Within r2SCAN+D4, ordered In₀.₇₅Ga₀.₂₅Te₀.₅Se₀.₅ [P3m1, no. 156] ([1-100] axis strained uniaxially by +2%) is found to have a hole mass (harmonic mean over directions) of 0.164 m_e. ordered Sc₀.₂₅In₀.₅Ga₀.₂₅N [P3m1, no. 156] (P = 2.5 GPa) was studied in PET-OMAD-S+D3(BJ) (machine-learned potential), where its volume equals 13.6 Å³ per atom. Within PBE, WHfO₄ [Pc, no. 7] (shear strain of +3.6% between the [001] and [010] directions) is found to have a density of states within about 0.4 eV of the Fermi level of 0.338 states/eV per atom. Pb₂MgS₂Se [Immm, no. 71] ((001) in-plane biaxial strain of -1.2%) was studied in PBE (remark: doubtful), where its mean electronic relative permittivity equals 11.85 and its long-wavelength refractive index (mean over directions) equals 3.442. manganese disulphide [Pnnm, no. 58] was studied in PBEsol (remark: not the ground state), where its energy of formation equals -0.70 eV per atom. As measured, MnS2 (hauserite, Pa-3) has a formation enthalpy of -0.7732 eV/atom (298.15 K). L12 ScGa3 [Pm-3m] was studied in PBE, where its bulk modulus equals 73 GPa. Within r2SCAN, ordered ZnSn₀.₅Ge₀.₅O₃ [R3, no. 146] ((0001) in-plane biaxial strain of +2.25%) is found to have a strain normal to the (0001) plane of -1.685 %. Within PET-OMat-S (machine-learned potential), ordered Sn₀.₂₅Ge₀.₅Si₀.₂₅O₂ [C2, no. 5] is found to have a shear modulus (Hill average) of 21.42 GPa, a Young's modulus (Hill average) of 43.89 GPa, a Poisson's ratio (Hill average) of 0.024, a longitudinal speed of sound in a polycrystal of 3.518 km/s, a transverse speed of sound in a polycrystal of 2.457 km/s and an elastic Debye temperature of 312.9 K. Within PET-OMat-S (machine-learned potential), ordered Ti₂In₀.₅Al₀.₅C [P-6m2, no. 187] is found to have an energy of formation of -0.72 eV per atom. Within LDA, ordered Ga₀.₅In₀.₅N [P-4m2, no. 115] (P = 1.5 GPa) (remark: without LO-TO splitting) is found to have a top optical phonon of 634 cm⁻¹. Ti₂ZrN₂O [I4mm, no. 107] was studied in PBEsol, where its energy of formation equals -2.07 eV per atom. Within LDA+U, WSO₆ [P4mm, no. 99] (remark: doubtful: it relaxed to a cell whose proportions differ from the given one's by over 8%) is found to have a volume of 11.6 Å³ per atom. Within LDA, a sheet of ordered GaTe₀.₅Se₀.₅ (uniaxially strained in-plane by +2%, normal to a shortest lattice vector, remaining dimensions unchanged) (remark: doubtful) is found to have an electron affinity of 4.72 eV. Within PBEsol, TiWO4 [Cmmm] is found to have a density of states within about 0.2 eV of the Fermi level of 0.616 states/eV per atom. Sn2ScTaO6 [Fm-3m] was studied in PBEsol, where its mean electron mass equals 0.24 electron masses. ordered In₀.₇₅Ga₀.₂₅Te₀.₂₅Se₀.₇₅ [Pm, no. 6] ((001) in-plane biaxial strain of -1.5%) was studied in PBE+D3(BJ), where its calculated smallest direct gap equals 0.402 eV. A sheet of molybdenum(IV) oxide was studied in PBE, where its mean in-plane Young's modulus of the sheet equals 202.6 N/m. Within r2SCAN, indium sesquioxide [P-3m1, no. 164] is found to have a density of 7.430 g/cm³, a mean distance to the nearest neighbour of 2.160 Å, a lattice constant a of 3.430 Å, a lattice constant c of 6.092 Å and a mean distance from the In site to its 7 nearest neighbours of 2.308 Å. In the lab, In2O3 (Ia-3) shows a density of 7.2 g/cm³. Within PBE, ordered Ge₀.₄Si₀.₆ [R3m, no. 160] ((0001) in-plane biaxial strain of +2.4%) is found to have a strain normal to the (0001) plane of -0.824 %. Ni2ZnGe [Fm-3m] was studied in MACE-MPA-0 (machine-learned potential), where its shear modulus (Hill average) equals 18.99 GPa, its Young's modulus (Hill average) equals 54.59 GPa, its elastic constant C11 equals 146.6 GPa, its elastic constant C12 equals 144.3 GPa, its elastic constant C44 equals 57.96 GPa and its Poisson's ratio (Hill average) equals 0.437. ordered In₀.₃₇₅Ga₀.₃₇₅Al₀.₂₅N [Cm, no. 8] ((100) in-plane biaxial strain of -1.5%) was studied in PBE, where its longest distance from N to its first shell of neighbours equals 2.190 Å and its strain normal to the (100) plane equals 0.817 %. Within PBE, rutile titania [P4₂/mnm, no. 136] ((110) in-plane biaxial strain of -1.2%) is found to have a calculated band gap of 1.88 eV. When unstrained TiO2 (rutile, P42/mnm) is measured, the band gap is 3.0 eV. GeSi₂N₄ [R3m, no. 160] ([1-100] axis strained uniaxially by -2.4%) was studied in CHGNet 0.3.0 (machine-learned potential), where its energy relative to the unstrained cell equals 5.369 meV/atom and its uniaxial stress, positive in tension equals -7.869 GPa. Cu₂Ru [I4/mmm, no. 139] (cell parameters taken from CoCu₂) was studied in PBE, where its mean distance to the nearest neighbour equals 2.492 Å and its mean distance from the Ru site to its 12 nearest neighbours equals 2.571 Å.